First-principles data

| crystal | space group | case | method | result |
|---|---|---|---|---|
| wurtzite GaN | P6_3mc | +1.2% strain applied along the [1-100] axis | PBEsol+D3 | energy relative to the unstrained cell 1.376 meV/atom; uniaxial stress, positive in tension 3.310 GPa |
| In4BAs2PSb2 | Cm | -0.8% (001) biaxial strain | DFT-LDA | energy relative to the unstrained cell 1.136 meV/atom; mean in-plane stress, positive in tension -0.889 GPa |
| ScGaAl2N4 | P3m1 | -0.5% uniaxial strain along [0001] | r2SCAN+D3(BJ)-ATM | energy relative to the unstrained cell 0.236 meV/atom; uniaxial stress, positive in tension -1.302 GPa |
| MgHg2ZnSe4 | R3m | +0.8% strain applied along the [0001] axis | SevenNet-0 (machine-learned potential) | energy relative to the unstrained cell 0.311 meV/atom; uniaxial stress, positive in tension 0.446 GPa |
| MoP2 | C2/m | -3% (001) biaxial strain | GGA-PBEsol | energy relative to the unstrained cell 32.92 meV/atom; mean in-plane stress, positive in tension -12.92 GPa |
| B3As2Sb | Imm2 | -1.5% strain applied along the [010] axis | r²SCAN | energy relative to the unstrained cell 3.138 meV/atom; uniaxial stress, positive in tension -4.434 GPa |
| NaScBi2O6 | R3 | (0001) in-plane biaxial strain of +3%, no out-of-plane cell relaxation | MACE-MPA-0 (machine-learned potential) | energy relative to the unstrained cell 19.43 meV/atom; mean in-plane stress, positive in tension 6.604 GPa |
| Pb2CdSn2S5 | R-3m | -0.75% (0001) biaxial strain | r²SCAN | energy relative to the unstrained cell 0.801 meV/atom; mean in-plane stress, positive in tension -0.702 GPa |
| Ti2ZnN | P6_3/mmc | +1.2% strain applied along the [1-100] axis | MACE-MPA-0 (machine-learned potential) | energy relative to the unstrained cell 1.252 meV/atom; uniaxial stress, positive in tension 2.498 GPa |
| Ga5Al2As4Sb3 | R3m | -1% (10-10) biaxial strain | r2SCAN+D4 | energy relative to the unstrained cell 2.167 meV/atom; mean in-plane stress, positive in tension -1.406 GPa |
| InAl2N3 | P3m1 | -1% strain applied along the [0001] axis | r²SCAN | energy relative to the unstrained cell 1.475 meV/atom; uniaxial stress, positive in tension -3.722 GPa |
| BeZnSe2 | P-4m2 | -1% uniaxial strain along [001] | GGA-PBEsol | energy relative to the unstrained cell 0.489 meV/atom; uniaxial stress, positive in tension -0.695 GPa |